formula  symmetry  case  functional  remark  activation energy of diffusion at a fixed vacancy concentration [eV]
Ru-Al compound Ru2Al3  I4/mmm  vacancy-assisted Na migration, substituting for Ru, as a complex with a vacant Ru site  r2SCAN  this method missed its lab check; an upper bound  2.66